Within r2SCAN meta-GGA, a Ga atom (bonded to 4 O at 1.78 to 1.89 Å) in amorphous ternary oxide containing indium and gallium in a mole ratio of 1 to 2 (defect-free, quenched sample 8) (remark: such values missed their lab check; a learned potential made the glass) is found to have a quadrupole coupling C_Q of ⁷¹Ga of -17.1 MHz and a field-gradient asymmetry η of 0.47.
Palladium diffusion by exchange with a vacancy in AlTi2N (space group P6_3/mmc) (on Al's site, paired with a vacancy of Al) was studied in optB86b-vdW on r²SCAN geometries (remark: the same calculation in r2SCAN missed its lab check), where its activation energy of diffusion at a fixed vacancy concentration equals 0.82 eV.